Calculated properties

Task: estimate the r2SCAN+rVV10 result for ScThO3 [Pnma].
Answer: E_f -3.64 eV/atom

Q: What does r2SCAN give for MgGaS2Cl [P-3m1]?
A: The magnetic moment is 0.00 μB per atom.

Task: estimate the the study of adsorption in HSE06 (starting from r2SCAN's structures) result for the (100) face of β-NaFeO2-type CdGeN2 (slab: large).
Answer: HSE06 adsorption energy of CO -1.28 eV

Task: estimate the r2SCAN result for Zr4PdCuGe4P2S2 [P-4m2, #115].
Answer: E_f -0.94 eV/atom

Task: estimate the r2SCAN+U result for NiHf(BO3)2 [Pnn2, #34].
Answer: mean atomic volume 10.1 Å3/atom

Q: What does r2SCAN give for GdBS3 [Pna21]?
A: The crystallographic density Dx is 4.48 g/cc, the E_hull (compound itself excluded from the hull) is 5 meV atom⁻¹ and the cohesive energy Ec is 5.22 eV/atom.

Task: estimate the r2SCAN result for TaNi12Ge3 [P4/mmm, #123].
Answer: elastic shear modulus 86 GPa and Young's modulus E 228 GPa

Task: estimate the r2SCAN result for Sr7PbO8 [Fm-3m, #225].
Answer: crystallographic density Dx 5.71 g/cc, E_hull (compound itself excluded from the hull) 14 meV atom⁻¹ and cohesive energy Ec 5.13 eV/atom

Task: estimate the r2SCANh result for KNaCu2TeS [Pmmn, #59].
Answer: mean atomic volume 30.1 Å3/atom

Task: estimate the r2SCAN+rVV10 result for BaLuGaO2S2 [Pnma, #62].
Answer: mean atomic volume 20.5 Å3/atom

Task: estimate the r2SCAN result for CuVS3 [C2221].
Answer: magnetic moment 0.00 μB per atom

Task: estimate the r2SCAN+rVV10 result for RbHf2TaN4 [P-6m2, #187].
Answer: B0 183 GPa

Task: estimate the r2SCAN result for TaFeRuAl [F-43m, #216].
Answer: elastic shear modulus 148 GPa and Young's modulus E 371 GPa

Task: estimate the PET-MAD result for the (311) surface of K4SnO [F-43m].
Answer: MLIP molecular adsorption energy of NH3 (MLIP-relaxed structures) -0.64 eV

Q: What does HSE06 give for CsTh2I5 [Pbcm]?
A: The calculated energy gap is 0.57 eV.

Q: What does r2SCAN give for Ba4Ti6O13N [Fmm2, #42]?
A: The crystallographic density Dx is 5.70 g/cc, the E_hull (compound itself excluded from the hull) is 13 meV atom⁻¹, the cohesive energy Ec is 6.47 eV/atom and the DOS at EF is 0.09 per eV per atom.

Task: estimate the r2SCAN result for V5Ni6Sn6 [Cm, #8].
Answer: calculated energy gap 0.00 eV

Q: What does r2SCAN give for Ba3Re2O9 [R-3m, #166]?
A: The elastic shear modulus is 59 GPa and the Young's modulus E is 151 GPa.

Q: What does r2SCAN give for CaLa8Ru27Si17C [Amm2, #38]?
A: The crystallographic density Dx is 8.18 g/cc, the E_hull (compound itself excluded from the hull) is 115 meV atom⁻¹, the cohesive energy Ec is 6.01 eV/atom and the DOS at EF is 0.39 per eV per atom.

Q: What does r2SCAN give for CsEuF4 [Pnma, #62] (remark: the magnetic order is undecided)?
A: The largest atom-resolved magnetic moment is 5.88 μ_B, the magnetization is 0.69 T and the energy of the lowest non-ferromagnetic order relative to the ferromagnetic state is 0.0 meV per magnetic atom.

Q: What does r2SCAN+rVV10 give for CdAlSbTe [Pmn21]?
A: The mean atomic volume is 31.6 Å3/atom.

Task: estimate the r2SCAN result for the (010) face of Rb2HgH4 [Fddd, #70].
Answer: surface energy σ 0.16 J/m2

Q: What does DD-r2SCANH with spin-orbit coupling give for Zn2Sb(BO3)3 [C2/c, #15]?
A: The energy by which the lowest direct gap exceeds the band gap with the DD-r2SCANH functional is 0.12 eV.

Task: estimate the r2SCAN result for Fe3Al4 [C2/m, #12].
Answer: E_f -0.25 eV/atom

Q: What does r2SCAN give for the (230) face of BeGaAlSiN4 [Pc, #7] (remark: may be polar)?
A: The surface energy σ is 2.19 J/m2.

Task: estimate the r2SCAN result for RbZr5Ta2N8 [R-3m, #166].
Answer: elastic shear modulus 121 GPa and Young's modulus E 305 GPa

Task: estimate the r2SCAN result for KCu4As2 [R-3m, #166].
Answer: E_f -0.23 eV/atom

Task: estimate the r2SCAN result for ScHf2TaC4 [R-3m, #166].
Answer: crystallographic density Dx 10.76 g/cc, E_hull (compound itself excluded from the hull) 73 meV atom⁻¹, cohesive energy Ec 7.78 eV/atom and DOS at EF 0.15 per eV per atom

Q: What does r2SCAN+rVV10 give for CuMgZn8S9Cl [Pmc21, #26]?
A: The mean atomic volume is 19.7 Å3/atom.

Task: estimate the r2SCAN result for the (010) surface of Mn2Co3Ge [Cmmm].
Answer: workfunction 4.56 eV

Q: What does r2SCAN give for SnAs2O5 [C2/c, #15]?
A: The mean atomic volume is 13.8 Å3/atom.

Q: What does HSE06 give for alpha-EuB2O4?
A: The calculated energy gap is 2.47 eV.